We ran HISS + one-dimensional multiphonon theory with HSE06 coupling on Na on Ga's site in wurtzite GaN [P63mc] (net spin 3 μB at charge +1 and 2 μB at charge 0) (remark: the spin is unsure; from an extrapolated curve; such values missed their lab check badly, and real capture can be far faster) and found that its direct MPE hole capture cross section at 300 K (initial charge 0) is 6.5e-15 cm².
We ran HSE06 + one-dimensional multiphonon theory on an interstitial Ir atom (Ir_i) in monoclinic HfO2 [P2_1/c] (net magnetization 1 μB (q = +2), 0 μB (q = +1)) (remark: the host also self-traps holes; from an extrapolated curve; depends on where the coupling is taken; such values missed their lab check badly, and real capture can be far faster) and found that its direct MPE hole capture cross section at 300 K (initial charge +1) is 1.9e-22 cm², its direct MPE hole capture cross section at 150 K (initial charge +1) is 3.4e-24 cm², its direct MPE hole capture cross section at 450 K (initial charge +1) is 3.7e-21 cm², its Cp (300 K, direct multiphonon capture, defect charge q = +1 before capture) is 1.3e-15 cm³/s and its local Arrhenius activation energy of the cross-section for capturing a hole at charge +1, near 300 K is 0.18 eV.
When a Si-on-N antisite neighboring the N vacancy (Si_N–V_N) in beta-Si3N4 (N sites with 3 Si ligands, mean bond length 1.73 Å, and 3 Si ligands, mean bond length 1.74 Å, net spin moment 1 μB when the charge is +3 and 0 μB when it is +2) is calculated with DD-r2SCAN + one-dimensional multiphonon theory with HSE06 coupling (remark: the pair isn't bound at some charges; the repulsion is overstated; such values missed their lab check badly, and real capture can be far faster), the direct MPE hole capture cross section at 300 K (initial charge +2) is 5.4e-22 cm².
We ran r2SCAN + one-dimensional multiphonon theory with HSE06 coupling on substitutional N (N_Si) in c-Si (net magnetization 0 μB (q = +1), 1 μB (q = 0)) (remark: the carrier changes its orbital on the way; from an extrapolated curve; such values missed their lab check badly, and real capture can be far faster) and found that its direct MPE hole capture cross section at 300 K (initial charge 0) is 4.6e-17 cm².
When a substitutional Fe impurity at the Si site (Fe_Si) in alpha-quartz SiO2 (M_tot = 4 μ_B at q = 0, M_tot = 5 μ_B at q = -1, metastable state at q = -1) is calculated with HSE06 + one-dimensional multiphonon theory (remark: from an extrapolated curve; other routes probably dominate; depends on where the coupling is taken; such values missed their lab check badly, and real capture can be far faster), the direct MPE hole capture cross section at 300 K (initial charge -1) is 3.4e-21 cm², the direct MPE hole capture cross section at 150 K (initial charge -1) is 3.5e-21 cm², the direct MPE hole capture cross section at 450 K (initial charge -1) is 4.6e-21 cm², the Cp (300 K, direct multiphonon capture, defect charge q = -1 before capture) is 1.9e-14 cm³/s and the local Arrhenius activation energy of the cross-section for capturing a hole at charge -1, near 300 K is 0.01 eV.
We ran r2SCAN + one-dimensional multiphonon theory with HSE06 coupling on vanadium (V, which isn't a vacancy) on Si's site in 4H-SiC [P63mc] (on the quasi-cubic site of Si, net spin 1 μB at charge 0 and 2 μB at charge -1) (remark: other routes probably dominate; such values missed their lab check badly, and real capture can be far faster) and found that its σn (direct multiphonon, 300 K, q = 0) is 6.6e-19 cm² and its direct MPE hole capture cross section at 300 K (initial charge -1) is 6.1e-22 cm².
When a substitutional Cr impurity at the Ga site (Cr_Ga) in InGaZnO4 [P2/m] (no cation disorder, net spin moment per supercell 1 μB in charge state +2 and 2 μB in charge state +1) is calculated with HISS + one-dimensional multiphonon theory with HSE06 coupling (remark: other routes probably dominate; such values missed their lab check badly, and real capture can be far faster), the direct MPE hole capture cross section at 300 K (initial charge +1) is 2.6e-22 cm².
We ran r2SCAN + one-dimensional multiphonon theory with HSE06 coupling on substitutional Se (Se_Ge) in diamond-cubic Ge (net magnetization 0 μB (q = +2), 1 μB (q = +1)) (remark: other routes probably dominate; such values missed their lab check badly, and real capture can be far faster) and found that its direct MPE hole capture cross section at 300 K (initial charge +1) is 8.5e-21 cm².